Simulation summary

wurtzite gallium mononitride in P6_3mc, No. 186, nitrogen interstitial complexed with a substitutional manganese impurity at the gallium site, charge -1, spin 2, about Cs symmetry, nucleus: Ga with 4 N at 1.91 to 1.97 Å, 3.26 Å from the atom with the most spin; PBEsol on HSE06 geometries (remark: the isotropic part lacks core polarization); isotropic ⁶⁹Ga hyperfine coupling a 11.4 MHz; axial ⁶⁹Ga hyperfine coupling b (A∥ = a + 2b) 0.78 MHz